Simulation summary

Within HSE06+SOC, the GaAs0.5625Sb0.4375–GaAs0.375Sb0.625 heterointerface, pseudomorphic on InP(001) is found to have an electron barrier from GaAs0.5625Sb0.4375 into GaAs0.375Sb0.625 of 0.109 eV, a hole barrier from GaAs0.5625Sb0.4375 into GaAs0.375Sb0.625 of -0.151 eV, a calculated energy gap of GaAs0.5625Sb0.4375 of 0.690 eV and a calculated energy gap of GaAs0.375Sb0.625 of 0.648 eV.

Within HSE06+SOC, InAs0.1875P0.6875Sb0.125/In0.875Ga0.125As0.3125Sb0.6875 on GaSb(110) is found to have an electron barrier from InAs0.1875P0.6875Sb0.125 into In0.875Ga0.125As0.3125Sb0.6875 of 0.265 eV, a hole barrier from InAs0.1875P0.6875Sb0.125 into In0.875Ga0.125As0.3125Sb0.6875 of -0.696 eV, a calculated energy gap of InAs0.1875P0.6875Sb0.125 of 0.525 eV and a calculated energy gap of In0.875Ga0.125As0.3125Sb0.6875 of 0.0939 eV.

Within HSE06+SOC, the Zn0.0625Cd0.9375Te–Zn0.1875Cd0.6875Mg0.125Te heterointerface, pseudomorphic on CdTe(001) is found to have an electron barrier from Zn0.0625Cd0.9375Te into Zn0.1875Cd0.6875Mg0.125Te of 0.139 eV, a hole barrier from Zn0.0625Cd0.9375Te into Zn0.1875Cd0.6875Mg0.125Te of 0.0547 eV, a calculated energy gap of Zn0.0625Cd0.9375Te of 1.27 eV and a calculated energy gap of Zn0.1875Cd0.6875Mg0.125Te of 1.46 eV.

Within HSE06+SOC, CdSe/Zn0.1875Cd0.8125Se0.5625Te0.4375 on Zn0.125Cd0.875Se(001) is found to have an electron barrier from CdSe into Zn0.1875Cd0.8125Se0.5625Te0.4375 of 0.319 eV, a hole barrier from CdSe into Zn0.1875Cd0.8125Se0.5625Te0.4375 of -0.513 eV, a calculated energy gap of CdSe of 1.37 eV and a calculated energy gap of Zn0.1875Cd0.8125Se0.5625Te0.4375 of 1.18 eV.

the In0.1875Al0.625Ga0.1875As–Al0.875Ga0.125As0.8125P0.1875 heterointerface, pseudomorphic on GaAs(001) was studied in HSE06+SOC, where its electron barrier from In0.1875Al0.625Ga0.1875As into Al0.875Ga0.125As0.8125P0.1875 equals -0.173 eV, its hole barrier from In0.1875Al0.625Ga0.1875As into Al0.875Ga0.125As0.8125P0.1875 equals 0.290 eV, its calculated energy gap of In0.1875Al0.625Ga0.1875As equals 1.83 eV and its calculated energy gap of Al0.875Ga0.125As0.8125P0.1875 equals 1.95 eV.

the In0.625Ga0.375As0.5P0.5–In0.75Al0.25As0.8125P0.1875 heterointerface, pseudomorphic on InP(001) was studied in HSE06+SOC, where its electron barrier from In0.625Ga0.375As0.5P0.5 into In0.75Al0.25As0.8125P0.1875 equals 0.0780 eV, its hole barrier from In0.625Ga0.375As0.5P0.5 into In0.75Al0.25As0.8125P0.1875 equals 3.95e-05 eV, its calculated energy gap of In0.625Ga0.375As0.5P0.5 equals 0.980 eV and its calculated energy gap of In0.75Al0.25As0.8125P0.1875 equals 1.06 eV.

Within HSE06+SOC, the GaAs–In0.25Al0.75As0.25P0.75 heterointerface, pseudomorphic on In0.25Al0.75As0.25P0.75(001) is found to have an electron barrier from GaAs into In0.25Al0.75As0.25P0.75 of -0.0368 eV, a hole barrier from GaAs into In0.25Al0.75As0.25P0.75 of 0.746 eV, a calculated energy gap of GaAs of 1.34 eV and a calculated energy gap of In0.25Al0.75As0.25P0.75 of 2.05 eV.

Within HSE06+SOC, the In0.9375Al0.0625As0.875Sb0.125–In0.125Al0.875As0.5625Sb0.4375 heterointerface, pseudomorphic on GaSb(001) is found to have an electron barrier from In0.9375Al0.0625As0.875Sb0.125 into In0.125Al0.875As0.5625Sb0.4375 of 1.00 eV, a hole barrier from In0.9375Al0.0625As0.875Sb0.125 into In0.125Al0.875As0.5625Sb0.4375 of 0.0709 eV, a calculated energy gap of In0.9375Al0.0625As0.875Sb0.125 of 0.250 eV and a calculated energy gap of In0.125Al0.875As0.5625Sb0.4375 of 1.33 eV.

the Ge–Si0.5Ge0.5 heterointerface, pseudomorphic on Ge0.875Sn0.125(001) was studied in HSE06+SOC, where its electron barrier from Ge into Si0.5Ge0.5 equals -0.311 eV, its hole barrier from Ge into Si0.5Ge0.5 equals 0.241 eV, its calculated energy gap of Ge equals 0.401 eV and its calculated energy gap of Si0.5Ge0.5 equals 0.331 eV.

Al0.125Ga0.875P/Al0.4375Ga0.5625P on Al0.4375Ga0.5625P(001) was studied in HSE06+SOC, where its electron barrier from Al0.125Ga0.875P into Al0.4375Ga0.5625P equals -0.177 eV, its hole barrier from Al0.125Ga0.875P into Al0.4375Ga0.5625P equals 0.189 eV, its calculated energy gap of Al0.125Ga0.875P equals 2.22 eV and its calculated energy gap of Al0.4375Ga0.5625P equals 2.23 eV.

AlAs/In0.125Al0.875As on AlAs(001) was studied in HSE06+SOC, where its electron barrier from AlAs into In0.125Al0.875As equals 0.0360 eV, its hole barrier from AlAs into In0.125Al0.875As equals -0.138 eV, its calculated energy gap of AlAs equals 1.99 eV and its calculated energy gap of In0.125Al0.875As equals 1.89 eV.

Within HSE06+SOC, Al0.3125Ga0.6875N/Al0.125Ga0.875N on ZnO(0001) is found to have an electron barrier from Al0.3125Ga0.6875N into Al0.125Ga0.875N of -0.204 eV, a calculated energy gap of Al0.3125Ga0.6875N of 3.55 eV and a calculated energy gap of Al0.125Ga0.875N of 3.25 eV.

the Zn0.5625Cd0.4375Se–Zn0.625Cd0.3125Mg0.0625Se heterointerface, pseudomorphic on Zn0.875Cd0.125Se(001) was studied in HSE06+SOC, where its electron barrier from Zn0.5625Cd0.4375Se into Zn0.625Cd0.3125Mg0.0625Se equals 0.136 eV, its hole barrier from Zn0.5625Cd0.4375Se into Zn0.625Cd0.3125Mg0.0625Se equals 0.0638 eV, its calculated energy gap of Zn0.5625Cd0.4375Se equals 1.78 eV and its calculated energy gap of Zn0.625Cd0.3125Mg0.0625Se equals 1.98 eV.

the GaN–AlN heterointerface, pseudomorphic on Al0.625Ga0.375N(0001) was studied in HSE06+SOC, where its electron barrier from GaN into AlN equals 1.40 eV, its calculated energy gap of GaN equals 3.29 eV and its calculated energy gap of AlN equals 5.43 eV. As measured, the interface of GaN with AlN has a conduction band offset of 2.05 eV (in size, (0001) face).

the AlN–GaN heterointerface, pseudomorphic on Al0.35Ga0.65N(10−10) was studied in HSE06+SOC, where its electron barrier from AlN into GaN equals -1.17 eV, its calculated energy gap of AlN equals 5.36 eV and its calculated energy gap of GaN equals 3.34 eV. In the lab, the interface of GaN with AlN shows a conduction band offset of 2.05 eV (in size, along [0001]).

Within HSE06+SOC, Al0.8125Ga0.1875As0.8125Sb0.1875/In0.3125Al0.1875Ga0.5As on GaP0.5Sb0.5(001) is found to have an electron barrier from Al0.8125Ga0.1875As0.8125Sb0.1875 into In0.3125Al0.1875Ga0.5As of -0.411 eV, a hole barrier from Al0.8125Ga0.1875As0.8125Sb0.1875 into In0.3125Al0.1875Ga0.5As of -0.136 eV, a calculated energy gap of Al0.8125Ga0.1875As0.8125Sb0.1875 of 1.69 eV and a calculated energy gap of In0.3125Al0.1875Ga0.5As of 1.14 eV.

Within HSE06+SOC, In0.4375Ga0.5625As/Al0.5625Ga0.4375As on In0.25Al0.75As(001) is found to have an electron barrier from In0.4375Ga0.5625As into Al0.5625Ga0.4375As of 0.717 eV, a hole barrier from In0.4375Ga0.5625As into Al0.5625Ga0.4375As of 0.311 eV, a calculated energy gap of In0.4375Ga0.5625As of 0.743 eV and a calculated energy gap of Al0.5625Ga0.4375As of 1.77 eV.

the In0.1875Al0.1875Ga0.625P–AlAs0.0625P0.9375 heterointerface, pseudomorphic on In0.0625Ga0.9375P(001) was studied in HSE06+SOC, where its electron barrier from In0.1875Al0.1875Ga0.625P into AlAs0.0625P0.9375 equals -0.437 eV, its hole barrier from In0.1875Al0.1875Ga0.625P into AlAs0.0625P0.9375 equals 0.499 eV, its calculated energy gap of In0.1875Al0.1875Ga0.625P equals 2.12 eV and its calculated energy gap of AlAs0.0625P0.9375 equals 2.18 eV.

GaAs/AlAs on GaP0.75Sb0.25(001) was studied in HSE06+SOC, where its electron barrier from GaAs into AlAs equals -0.0542 eV, its hole barrier from GaAs into AlAs equals 0.598 eV, its calculated energy gap of GaAs equals 1.36 eV and its calculated energy gap of AlAs equals 1.90 eV. Measurements on the interface of GaAs with AlAs find a conduction band offset of 0.29 eV (AlAs's edge is the higher, 300 K) and a valence band offset of 0.46 eV (in size, photoemission).

the Al0.8125Ga0.1875As0.25Sb0.75–In0.0625Al0.75Ga0.1875Sb heterointerface, pseudomorphic on GaSb(001) was studied in HSE06+SOC, where its electron barrier from Al0.8125Ga0.1875As0.25Sb0.75 into In0.0625Al0.75Ga0.1875Sb equals 0.144 eV, its hole barrier from Al0.8125Ga0.1875As0.25Sb0.75 into In0.0625Al0.75Ga0.1875Sb equals -0.150 eV, its calculated energy gap of Al0.8125Ga0.1875As0.25Sb0.75 equals 1.32 eV and its calculated energy gap of In0.0625Al0.75Ga0.1875Sb equals 1.32 eV.

Within a dielectric-dependent hybrid+SOC, the CaHfO3–AgNbO3 heterointerface, pseudomorphic on SrTiO3(001) (remark: this method failed a lab check: barrier for electrons) is found to have an electron barrier from CaHfO3 into AgNbO3 of -3.30 eV.

Si0.0625Ge0.9375/Si on Si0.5Ge0.5(001) was studied in HSE06+SOC, where its electron barrier from Si0.0625Ge0.9375 into Si equals -0.670 eV, its hole barrier from Si0.0625Ge0.9375 into Si equals 0.722 eV, its calculated energy gap of Si0.0625Ge0.9375 equals 0.741 eV and its calculated energy gap of Si equals 0.793 eV.

the Hg0.6875Cd0.0625Mg0.25S0.6875Te0.3125–Zn0.375Cd0.0625Mg0.5625Se0.8125Te0.1875 heterointerface, pseudomorphic on ZnTe(110) was studied in HSE06+SOC, where its electron barrier from Hg0.6875Cd0.0625Mg0.25S0.6875Te0.3125 into Zn0.375Cd0.0625Mg0.5625Se0.8125Te0.1875 equals 1.12 eV, its hole barrier from Hg0.6875Cd0.0625Mg0.25S0.6875Te0.3125 into Zn0.375Cd0.0625Mg0.5625Se0.8125Te0.1875 equals 0.384 eV, its calculated energy gap of Hg0.6875Cd0.0625Mg0.25S0.6875Te0.3125 equals 0.714 eV and its calculated energy gap of Zn0.375Cd0.0625Mg0.5625Se0.8125Te0.1875 equals 2.22 eV.

the GaAs–Al0.25Ga0.75As0.875P0.125 heterointerface, pseudomorphic on GaAs(001) was studied in HSE06+SOC, where its electron barrier from GaAs into Al0.25Ga0.75As0.875P0.125 equals 0.230 eV, its hole barrier from GaAs into Al0.25Ga0.75As0.875P0.125 equals 0.183 eV, its calculated energy gap of GaAs equals 1.30 eV and its calculated energy gap of Al0.25Ga0.75As0.875P0.125 equals 1.72 eV.